Simulation summary

## amorphous MoO3 with 4.1 OH per nm² (a model of molybdenum's native oxide), carrying the product of MoOCl4 → MoOCl3* + Cl*, reaction MoOCl3* + H2 → MoHCl3(OH)*, 1.46 nm² periodic slab, gas held at 10 Pa
transition-state theory on r2SCAN+rVV10 results
remark: not checked against measurements; one patch of a glass that a learned potential made; the precursor's own reaction is doubtful; with estimated vibrations
log10 of the prefactor of the reaction from the adsorbed state in s⁻¹ at 250 °C: 8.7
log10 of the first-order rate constant for reaction of the adsorbed species, in s⁻¹, at 250 °C: -12.2

## bare cubic TaN(100), distorted, reaction RuCpEt(CO)2 → Ru(C5H5)(CO)2* + Et* (RuCpEt(CO)2 = dicarbonyl(cyclopentadienyl)(ethyl)ruthenium), 1.54 nm² cell, gas at 10 Pa
transition-state theory on optB88-vdW//r2SCAN+rVV10 results
remark: r2SCAN+rVV10 missed its lab check on sticking probabilities; a structure isn't fully relaxed; its electronic state is in doubt; the ideal slab's distortion is peculiar to this cell
log10 of the site-normalised net rate (s⁻¹) at 150 °C, parallel reactions not considered: 4.2
log10 of the site-normalised net rate (s⁻¹) at 250 °C, parallel reactions not considered: 4.2
log10 of the site-normalised net rate (s⁻¹) at 350 °C, parallel reactions not considered: 4.1
log10 of the site-normalised net rate (s⁻¹) at 450 °C, parallel reactions not considered: 4.1

## clean TiN(100), reaction NiCp2 → C10H9Ni* + H* (by C-H scission, with the H going to the surface's N; NiCp2 = bis(cyclopentadienyl)nickel), A = 1.16 nm² per cell
rev-vdW-DF2//r2SCAN+rVV10 results
remark: not checked against measurements
reaction energy before product desorption, relative to the separated reactants: -1.09 eV

## bare molybdenum(110), inhibitor layer of hexanethiol (bound by HexSH → C6H13S* + ½ H2), A = 1.54 nm² per cell
optB88-vdW//r2SCAN+rVV10 results
remark: r2SCAN+rVV10 missed its lab check on layers' densities and losses
coverage-dependent reaction energy per added molecule (0 to 0.7 molecules per nm²): -3.00 eV

## amorphous WO3 with 4.1 OH per nm² (a model of tungsten's native oxide), carrying the product of O-H* + Ru(acac)2(CO)2 → O-Ru(acac)(CO)2* + Hacac, reaction Ru(acac)(CO)2* + H2 → RuH(CO)2* + Hacac, 1.46 nm² cell
HSE06-D3(BJ)//r2SCAN+rVV10 results
remark: not checked against measurements; a lower path may exist; one patch of a glass that a learned potential made; the precursor's own reaction is doubtful
activation energy from the adsorbed state: 1.41 eV
transition-state level, with the zero of energy at the separated reactants: 1.21 eV

## amorphous SiO2 with 4.1 OH per nm², reaction O-H* + SiH2I2 → O-SiH2I* + HI at a full inhibitor layer of (dimethylamino)trimethylsilane (bound by SiMe3(NMe2) + H* → SiC3H9* + C2H7N; 2.8 per nm²), 1.45 nm² cell, gas at 10 Pa
transition-state theory on rev-vdW-DF2//r2SCAN+rVV10 results
remark: not checked against measurements; one patch of a glass that a learned potential made; the slab has a lower form; with estimated vibrations
log10 of the site-normalised net rate (s⁻¹) at 250 °C, parallel reactions not considered: -13.8
log10 of the site-normalised net rate (s⁻¹) at 400 °C, parallel reactions not considered: -11.0
log10 of the site-normalised net rate (s⁻¹) at 550 °C, parallel reactions not considered: -9.2

## bare ruthenium(0001), bis(cyclopentadienyl)dimethylhafnium adsorbed on a full inhibitor layer of bis(dimethylamino)dimethylsilane (bound by SiMe2(NMe2)2 → SiC6H17N2* + ½ H2; 1.9 per nm²), less one molecule per cell,, 1.57 nm² periodic slab, gas held at 10 Pa
transition-state theory on optB88-vdW//r2SCAN+rVV10 results
remark: not checked against measurements; with estimated vibrations
log10(θ) at adsorption-desorption equilibrium for the intact molecule, 250 °C, reactions ignored: -2.6

## a-Si2N2O (NH2: 1.7 nm⁻², OH: 3.4 nm⁻², NH: 3.4 nm⁻²), reaction N-H* + Hf(OtBu)4 → N-Hf(OtBu)3* + tBuOH (Hf(OtBu)4 = tetrakis(tert-butoxo)hafnium), A = 1.18 nm² per cell
r2SCAN+rVV10 results
remark: crowded by its periodic images; one patch of a glass that a learned potential made; the slab has a lower form
Bader atomic charge of the N atom taking part in the reaction, at the transition state: -1.77 e
Bader atomic charge of the H atom taking part in the reaction, at the transition state: 0.57 e
Bader atomic charge of the Hf atom taking part in the reaction, at the transition state: 2.66 e
Bader atomic charge of the O atom taking part in the reaction, at the transition state: -1.23 e